According to HSE06, TlHg2AgSe2S2 in Cm, no. 8 has an atomic volume of 27.6 Å³ per atom.
According to PET-OMat-S (machine-learned potential), Ru2Re in P63/mmc, no. 194 has a lowest optical-branch frequency at the BZ center (negative for an imaginary mode) of 65.26 cm⁻¹.
According to r2SCAN, ZnNaRbS2 in C2/c, no. 15 (applied [010]–[100] shear of +3.6%) has a static dielectric constant ε0 of 9.6.
At the HISS level, Ag4PdCu in C2/m, no. 12 (remark: without LO-TO splitting) shows an ω_max(Γ) of 187 cm⁻¹.
According to r2SCAN, Na4HF3 in Pm-3m has a theoretical min. direct gap of 6.190 eV.
According to evGW@r2SCAN, ordered YAl0.5In0.5I4 in P-1, no. 2 has a theoretical Eg of 2.53 eV.
According to PET-OMat-S (machine-learned potential), MgLaCu2Al in I-4m2 has a bulk modulus K of 67 GPa.
At the r2SCAN level, SnGe2N4 in Imma, no. 74 (+1% (010) biaxial strain) shows an a-axis length of 6.062 Å, a lattice constant b of 6.017 Å, a unit-cell parameter c of 8.576 Å, a mass density of 6.795 g/cm^3, a mean NN distance of 1.970 Å and a min. N–1NN distance of 1.900 Å.